{"formula": "Pd4Pt3Zn2", "sg": "C2/m", "xc": "r²SCAN", "per-atom electron population of the occupied Pd(4d) states": 9.3, "palladium 4d band centre (filled states only, Fermi level at zero) [eV]": -2.76, "per-atom electron population of the occupied Pt(5d) states": 9.1, "platinum 5d band centre (filled states only, Fermi level at zero) [eV]": -2.99, "per-atom electron population of the occupied Zn(3d) states": 10, "zinc 3d band centre (filled states only, Fermi level at zero) [eV]": -7.09}
{"formula": "Cs₃NaTh₂S₆", "sg": "C2/m, no. 12", "xc": "r2SCAN+rVV10", "per-atom electron population of the occupied Cs(5p) states": 6.0, "centre of gravity of the occupied Cs 5p states with respect to the top of the valence band [eV]": -7.54, "per-atom electron population of the occupied Th(6d) states": 2.2, "per-atom electron population of the occupied Th(5f) states": 0.6, "centre of gravity of the occupied Th 5f states with respect to the top of the valence band [eV]": -0.52, "per-atom electron population of the occupied S(3p) states": 4.9}
{"formula": "Na₂ZrTe₂Se", "sg": "C2/m, no. 12", "xc": "r2SCAN+rVV10", "per-atom electron population of the occupied Zr(4d) states": 2.6, "per-atom electron population of the occupied Te(5s) states": 1.8, "centre of gravity of the occupied Te 5s states with respect to the top of the valence band [eV]": -10.40, "per-atom electron population of the occupied Te(5p) states": 4.8, "centre of gravity of the occupied Te 5p states with respect to the top of the valence band [eV]": -1.89, "per-atom electron population of the occupied Se(4p) states": 4.8}
{"formula": "Mg4ZnGa5", "sg": "P4/mmm", "xc": "r²SCAN", "per-atom electron population of the occupied Zn(3d) states": 10, "zinc 3d band centre (filled states only, Fermi level at zero) [eV]": -7.90, "per-atom electron population of the occupied Ga(4s) states": 1.6, "gallium 4s band centre (filled states only, Fermi level at zero) [eV]": -5.94, "per-atom electron population of the occupied Ga(4p) states": 2.7, "gallium 4p band centre (filled states only, Fermi level at zero) [eV]": -3.30}
{"formula": "C₁₆H₁₄S₄", "sg": "P2₁/c, no. 14", "xc": "r2SCAN+rVV10", "per-atom electron population of the occupied C(2p) states": 3.1, "per-atom electron population of the occupied H(1s) states": 0.7, "centre of gravity of the occupied H 1s states with respect to the top of the valence band [eV]": -5.85, "per-atom electron population of the occupied S(3p) states": 4.2, "centre of gravity of the occupied S 3p states with respect to the top of the valence band [eV]": -2.43}
{"formula": "NaTlCaCl₆", "sg": "P3̄1c, no. 163", "xc": "r2SCAN+rVV10", "per-atom electron population of the occupied Tl(6s) states": 1.0, "centre of gravity of the occupied Tl 6s states with respect to the top of the valence band [eV]": -5.52, "per-atom electron population of the occupied Tl(6p) states": 1.3, "per-atom electron population of the occupied Cl(3p) states": 5.6, "centre of gravity of the occupied Cl 3p states with respect to the top of the valence band [eV]": -1.08}
{"formula": "Ag2SbSeS2", "sg": "Cmc21", "xc": "r2SCAN+rVV10", "per-atom electron population of the occupied Ag(4d) states": 9.8, "silver 4d band centre (filled states only, Fermi level at zero) [eV]": -3.43, "per-atom electron population of the occupied Sb(5s) states": 1.7, "antimony 5s band centre (filled states only, Fermi level at zero) [eV]": -9.76, "per-atom electron population of the occupied Sb(5p) states": 2.5, "per-atom electron population of the occupied Se(4p) states": 4.6}
{"formula": "FeCoIr₂Be₂Si₂", "sg": "P4̄m2, no. 115", "xc": "r²SCAN", "per-atom electron population of the occupied Fe(3d) states": 7.1, "iron 3d band centre (filled states only, Fermi level at zero) [eV]": -1.54, "per-atom electron population of the occupied Co(3d) states": 8.0, "cobalt 3d band centre (filled states only, Fermi level at zero) [eV]": -2.00, "per-atom electron population of the occupied Ir(5d) states": 8.1, "iridium 5d band centre (filled states only, Fermi level at zero) [eV]": -4.20}